Simulation summary

crystal, symmetry, case, method, remark, electron affinity [eV], measured
(100) ordered In0.5Ga0.5P surface, No. 31, d_slab = 6.0 Å, PBEsol, -, 4.8, -
GeSSe, No. 156, "nanosheet, 4L", PBEsol0, "doubtful: the step to a band edge, which was taken from another method's bands, may not hold here", 6.2, -
3R-MoSe2, No. 160, "nanosheet, 2L", HSE06@PBE, doubtful, 3.6, -
In2AsSb, R3m, "(11-20) surface, 8.9 Å film", PBE+D3(BJ), -, 3.8, -
(010) LaSeBr surface, No. 62, d_slab = 9.0 Å, PBE, -, 4.3, -
(11-20) ordered Sn0.25Ge0.75 surface, No. 160, H-terminated 8.5 Å slab, PBE, -, 3.9, -
(110) AlN surface, No. 225, d_slab = 5.7 Å, HSEsol, -, 3.5, "AlN (wurtzite, P63mc): electron affinity = 1.9 eV (298 K)"
(11-20) PbSbAsO6 surface, No. 149, d_slab = 5.2 Å, r²SCAN, -, 3.9, -
(100) In2NAs surface, No. 31, d_slab = 5.8 Å, PBE+D3(BJ), -, 4.5, -
stishovite (SiO2), P42/mnm, "(001) surface, 12.1 Å film", PBE+D3(BJ), -, 4.3, SiO2 (amorphous): electron affinity = 0.9 eV (298 K)
(001) ordered Hf0.5Ti0.5O2 surface, No. 13, d_slab = 10.1 Å, r²SCAN, -, 3.6, -
ScN, -, "(001)-cut slab, ~14 Å thick, outermost Sc replaced by In", r²SCAN, -, 3.5, -